First-principles data

crystal, symmetry, case, functional, remark, result
splitting of chemisorbed CH4 into adsorbed CH3 and a hydrogen adatom on Si-terminated C54-type TiSi2(111), -, -, harmonic transition-state theory on RPBE//rev-vdW-DF2, -, "log10(k1/s⁻¹), forward step, T = 200 °C -7.3; log10(k1/s⁻¹), forward step, T = 300 °C -4.4; log10(k1/s⁻¹), forward step, T = 400 °C -2.4; log10 of the backward rate constant in site⁻¹ s⁻¹ at 300 °C and unit coverages 2.1; log10 γ at 300 °C, γ = reaction probability per gas-surface collision -17.5"
electron-impact fragmentation of NiCl(OH) gas into the cation Ni(OH)⁺ and the atomic anion Cl⁻, -, -, B2GP-PLYP-D3(BJ)//ωB97X-D3(BJ), not checked against measurements, thermodynamic threshold energy at 0 K 9.07 eV
self-trapped holes (a peroxide at charge +2) in amorphous In-Ga-Zn oxide (In:Ga:Zn = 1:3:6), -, "on atoms within a few Å of an O site at the top of the valence band, originally bonded to Zn at 1.83 Å, Zn at 1.84 Å, Zn at 1.89 Å, Fermi level at the conduction band minimum, against the perfect film", r2SCAN meta-GGA, "a learned potential made the glass; not checked against measurements, and a related check on crystals missed; one site in one model; the holes would rather be in the valence band", formation energy in charge state +2 4.03 eV
reaction NiCp(NO)* → Ni(Cp)* + NO* on Si-terminated NiSi2(111), -, -, harmonic transition-state theory on optB88-vdW//rev-vdW-DF2, the same calculation in rev-vdW-DF2 missed its lab check on barriers, "log10(k1/s⁻¹), forward step, T = 200 °C 7.6; log10(k1/s⁻¹), forward step, T = 300 °C 8.6; log10(k1/s⁻¹), forward step, T = 400 °C 9.3; log10 γ at 300 °C, γ = reaction probability per gas-surface collision 0.0"
sapphire (Al2O3), -, "Ga_Al defect, charge +1, spin 1/2, about C1 symmetry, nucleus: Al with 6 O at 1.85 to 1.97 Å, 3.33 Å from the atom with the most spin", r2SCAN on HSE06 geometries, the isotropic part lacks core polarization, ²⁷Al isotropic hyperfine coupling constant -9.16 MHz; b(²⁷Al) = (A∥ − A_iso)/2 0.63 MHz
Be-substituted rocksalt MgO (2 Be_Mg per 16-f.u. cell), -, "(001) epilayer with -2% biaxial strain, single SQS realization, P1 symmetry, pseudocubic lattice constants a ≤ b", DFT (PBEsol), the same calculation in r2SCAN+rVV10 missed its lab check; r2SCAN+rVV10 missed a lab check of how strain shifts anatase's soft mode, soft TO mode frequency for E ∥ a 405 1/cm; soft TO mode frequency for E ∥ b 386 1/cm; soft-mode frequency along the c axis 366 1/cm; relative weight of the soft mode in the phonon part of the permittivity (E ∥ a) 0.11; soft-mode dielectric strength normalised to the sum over all polar phonons (E ∥ b) 0.19; Δε_soft/ε_ion along c 0.10
C54 TiGe2, -, lattice parameters ordered a < b < c, TASK, not checked against measurements, "(ρ₀λ)_a, constant mean free path 12.8 ×10⁻¹⁶ Ω m²; resistivity–mean free path product for transport along b, constant-λ approximation 15.1 ×10⁻¹⁶ Ω m²; product of bulk resistivity and electron mean free path for current along c, with constant mean free path 15.4 ×10⁻¹⁶ Ω m²; direction-averaged ρ₀λ product (constant mean free path approximation) 14.3 ×10⁻¹⁶ Ω m²"
Ca2Cu6P5, I4/mmm, r2SCAN structure, PBEsol + Boltzmann transport with a constant mean free path, the same calculation in r2SCAN missed its lab check, apparent carrier concentration from the magnitude of the mean Hall coefficient at 295 K 1.14 ×10²² cm⁻³; ratio of Hall mobility to mean free path (in nm) at 295 K 1.97 cm²/(V s)
elementary step CH3CH(CH3)NCCH2* → CH3CH(CH3)N* + CH2C* on NiAl(110) with mixed Al/Ni termination, -, -, optB88-vdW//rev-vdW-DF2, the same calculation in rev-vdW-DF2 missed its lab check, "ETS − EIS, with the adsorbed reactant as initial state 1.05 eV; saddle-point energy with respect to the gaseous reactant -0.82 eV"
anatase-phase TiO2 in which 1 Y and 1 Ta replace Ti atoms in a cell of 8 formula units, -, "most stable configuration found, fully relaxed cell, P1 symmetry, ideal anatase axes with a ≤ b", DFT-LDA, not checked against measurements; includes local shifts around the defects, site-averaged Ti polar displacement δa 0.012 Å; site-averaged Ti polar displacement δb 0.002 Å; mean Ti polar displacement along the c axis 0.058 Å
amorphous oxide with a metal composition of In:Ga:Zn = 2:1:2, -, "O atom (bonded to 2 In and 2 Zn at 2.01 to 2.23 Å), pristine, quenched model 2", LAK on r2SCAN geometries, such values missed their lab check; a learned potential made the glass, oxygen-17 quadrupolar coupling C_Q -2.80 MHz
clean (111) surface of platinum, -, "one impact of a neutral 4 eV Xe atom, 45° off-normal incidence, aimed along a line 1.71 Å from one top-layer Pt atom and 0.47 Å from another, substrate temperature 0 K, depths relative to the highest substrate atom, negative above it", r2SCAN molecular dynamics, "one trajectory, not a mean", projectile depth position (t = 1.3 fs) -4.39 Å; projectile depth position (t = 27.2 fs) -3.93 Å; projectile depth position (t = 53.7 fs) -3.47 Å; projectile depth position (t = 80.2 fs) -3.00 Å; projectile depth position (t = 107.2 fs) -2.55 Å; projectile depth position (t = 136.2 fs) -2.17 Å
silicon monovacancy on the mixed nickel–silicon termination of MnP-type NiSi(010), -, unreconstructed surface, DFT (PBEsol), not checked against measurements; its lowest form is 2 × Si vacancy plus Si on Ni's site plus Ni adatom; a lower form of the defect may exist; this ideal face wouldn't be stable in equilibrium, "E_f,eff (300 °C, stoichiometric bulk reference) 0.88 eV"
amorphous InGaZnO4 (cooled at 270 K/ps), -, "O atom (bonded to 2 In and 2 Zn; 3.40 Å from the defect) at an O vacancy (charge 0; the missing O was bonded to 2 In and 1 Zn; nearest metals Zn at 1.7 Å, In at 1.8 Å, In at 2.3 Å, Ga at 3.2 Å and Ga at 3.2 Å)", LAK on r2SCAN geometries, such values missed their lab check; a learned potential made the glass, oxygen-17 quadrupolar coupling C_Q 2.53 MHz
a-TiO2 slab with 4.1 surface OH per nm², -, "reaction O-[C6H11]* + MoO2Cl2 → O-MoOCl2(O[C6H11])* at a full inhibitor layer of 3-hexyne (bound by hexyne + H* → C6H11*; 2.7 per nm²), surface cell area 1.46 nm²", HSE06-D3(BJ)//r2SCAN+rVV10, not checked against measurements; one patch of a glass that a learned potential made, E(adsorbed products) − E(separated reactants) -0.62 eV
"near-interface Si dangling bond (back bonds: 2 Si, 1 O) in Al2O3 on Si(001)", -, "0.6 Å inside the Si from interface 2, where its bottom (001) surface meets Al2O3", HSE06 hybrid DFT, one site in one model; this method failed its lab check, optical (vertical) transition level ε_opt(+1→0) above the valence band edge of Si 0.78 eV; E_relax after vertical transition (+1 → 0) 0.47 eV; optical (vertical) transition level ε_opt(0→+1) above the valence band edge of Si -0.09 eV; E_relax after vertical transition (0 → +1) 0.39 eV; configuration coordinate displacement ΔQ for the +1/0 transition 3.1 amu^½ Å
asymmetric 43.1° grain boundary (3 -15 5)/(13 -9 3) (Σ37) in bcc Mo, -, -, r2SCAN meta-GGA, -, site-to-nucleus distance of the largest interstitial site 2.27 Å
amorphous SiO2 with 4.1 OH per nm², -, "reaction O-H* + RuCp2 → O-Ru(C5H5)* + CpH (RuCp2 = bis(cyclopentadienyl)ruthenium) at a full inhibitor layer of bis(dimethylamino)dimethylsilane (bound by SiMe2(NMe2)2 + H* → SiC4H12N* + C2H7N; 2.1 per nm²), 1.45 nm² cell, gas at 10 Pa", transition-state theory on ωB97M-V//r2SCAN+rVV10, not checked against measurements; one patch of a glass that a learned potential made; the separated products may be too high; the slab has a lower form; with estimated vibrations, "Arrhenius desorption energy E_des of the gaseous product, T = 250 °C 1.04 eV; log10(k_des/s⁻¹) of the gaseous product at 250 °C 8.0"
amorphous In-Zn oxide (In:Zn = 1:5), -, "O atom (bonded to 1 In and 2 Zn; to 1 In and 3 Zn without the defect; 2.94 Å from the defect) at an O vacancy (charge 0; the missing O was bonded to 1 In and 3 Zn; nearest metals Zn at 1.6 Å, Zn at 1.7 Å, In at 2.2 Å, Zn at 2.6 Å and Zn at 3.1 Å)", HSE06 on r2SCAN geometries, such values missed their lab check; a learned potential made the glass, oxygen-17 quadrupolar coupling C_Q 4.32 MHz
bare Cu(111) substrate, -, "ordered monolayer of the phosphonic acid C12H11O3P (R-PO(OH)2 → RPO3H* + ½ H2, R = biphenyl-4-yl), 5.21 molecules/nm², 2 per cell", optB88-vdW on rev-vdW-DF2 geometries, this kind of calculation missed its lab check; such changes were mostly too negative; noisy by about 0.05 eV, ΔWF upon coating -1.24 eV
aqueous etching reaction in which HF acts with HCl to split the Si–N bond of Si(NH2)3-N(SiH3)2 (a model cluster for Si3N4), -, "with 3 extra water molecules treated explicitly, 1 mol L⁻¹ preassembled etchant, via an associative pathway", B3LYP-D4/C-PCM, "this method missed its lab check; probably overstates the barrier, as another protonated group would leave first; ωB97M-V's Si-N barriers are far below those from measured etch rates", rise in G at 25 °C evaluated between the same two points as the ωB97M-V barrier 79.1 kJ mol⁻¹
bare AlN(10-10), -, "ordered monolayer of the thiol C8H18S (R-SH → RS* + H*, R = octyl, H* on a surface anion), 3.24 molecules per nm², 1 per cell", r2SCAN+rVV10 on rev-vdW-DF2 geometries, not checked against measurements, "ΔE_rxn per molecule (vs uncoated surface + gas, negative if favourable) -3.79 eV"
amorphous In-Ga oxide (In:Ga = 3:1), -, "In atom (bonded to 6 O; 3.76 Å from the defect) at an O vacancy (charge 0; the missing O was bonded to 3 In; nearest metals In at 1.7 Å, In at 2.0 Å, In at 2.1 Å, In at 3.7 Å and In at 3.7 Å)", HSE06 on r2SCAN geometries, "such values missed their lab check, which had only other elements; a learned potential made the glass; the structure isn't a minimum in HSE06; it may ionize in a larger cell", ¹¹⁵In NQCC (C_Q) 185 MHz
amorphous oxide with a metal composition of In:Ga:Zn = 10:1:1, -, "O atom (bonded to 3 In; 2.67 Å from the defect) at interstitial H (charge -1; as H on metal; nearest metals In at 1.8 Å, In at 2.0 Å, Ga at 3.2 Å, In at 3.3 Å and Zn at 3.5 Å)", r2SCAN meta-GGA, such values missed their lab check; a learned potential made the glass; usually not the lowest form at this charge, oxygen-17 quadrupolar coupling C_Q 4.48 MHz; asymmetry ηQ of the quadrupole coupling tensor 0.37
4H-SiC, -, "(As_Si + F_C) complex, most stable configuration of each charge state", r2SCAN meta-GGA, not checked against measurements, "lowest principal elastic dipole moment at charge 0 (positive sign: defect expands the lattice) -5.8 eV; middle principal value of the elastic dipole tensor Pij at q = 0 (positive = expands the crystal) 16.0 eV; highest principal component of the elastic dipole tensor, P_max (charge state 0, positive for expansion of the host) 28.8 eV"
α-AlF3, -, Cr_Al defect, r2SCAN with HSE06 band edges, less sure for a partly filled d or f shell; the host's gap may be too narrow; this method missed its lab check, (+/0) defect level above the top of the valence band 2.64 eV; (+/0) defect level below the bottom of the conduction band 7.87 eV; (0/−) defect level above the top of the valence band 8.38 eV; (0/−) defect level below the bottom of the conduction band 2.13 eV
rocksalt MgO, -, "C_Mg defect, charge state -2, 2 unpaired electrons, off-site C resembling a vacancy-interstitial pair, free-carrier scattering neglected, defect concentration 1 × 10²⁰ cm⁻³", r2SCAN + T-matrix and Boltzmann transport, this method missed its lab check on dopants that give free carriers; the defect's scattering is probably a little low; leaves out scattering by the defect's spin or reorientation, κL reduction at 300 K 41 %; defect contribution to the thermal resistivity at 300 K 13 m K/kW
"model native oxide of Cu: Cu2O(100), bridging OH coverage 5.6 per nm²", -, "reaction O-H* + Ru(tmm)(CO)3 → O-Ru(CO)3(tmm·H)* (Ru(tmm)(CO)3 = tricarbonyl(trimethylenemethane)ruthenium) at a full inhibitor layer of 3-hexyne (bound by hexyne + H* → C6H11*; 2.8 per nm²), less one molecule per cell,, lateral cell area 1.43 nm², under 10 Pa of gas", transition-state theory on r2SCAN+rVV10, not checked against measurements; with estimated vibrations, "Ea(from adsorbed state, 250 °C) in the Arrhenius rate law 1.44 eV; lg(A/s⁻¹) for the forward reaction of the adsorbed reactant, T = 250 °C 12.9; log k (base 10, k in s⁻¹) for the surface reaction from the adsorbed state at 250 °C -1.0; log10(k_rev/s⁻¹) at 250 °C 5.9; base-10 logarithm of the per-site forward rate in s⁻¹ at 250 °C, assuming no reverse reaction -7.5"
Ga dangling bond (backed by two As and one O) with added F near the interface of Al2O3 on cation-terminated In0.5Ga0.5As(001), -, "0.3 Å deep in In0.5Ga0.5As, measured from interface 2, its cation-terminated (001) bottom face adjoining Al2O3", HISS, one site in one model; shallow levels aren't counted; a lower structure may be missing; the passivant also bonds to other atoms, lowest-energy charge state over the entire In0.5Ga0.5As bandgap 0.00 e
the gas-phase dissociative electron attachment e⁻ + Zn(OH)(Me-amd) → Zn(Me-amd)⁻ (rearranged) + OH, -, "Me-amd: N,N'-dimethylacetamidinato", B2GP-PLYP-D3(BJ)//ωB97X-D3(BJ), not checked against measurements, thermodynamic threshold energy at 0 K 2.92 eV
CaF2, "Fm-3m, #225", Li_i defect, DD-RSH-CAM, the guest may have taken a host atom's site; this charge state isn't settled, Li–F nearest-neighbour bond length for charge -1 1.67 Å
gaseous RuCl2, -, name: ruthenium dichloride, binary-encounter-Bethe (BEB) theory on Hartree-Fock orbitals with an ωB97M-V threshold, not checked against measurements; Hartree-Fock's electronic state may differ from DFT's, total cross section for ionization by electron impact at 100 eV 10.5 Å²; total cross section for ionization by electron impact at 200 eV 8.32 Å²; total cross section for ionization by electron impact at 500 eV 4.90 Å²; total cross section for ionization by electron impact at 1000 eV 2.98 Å²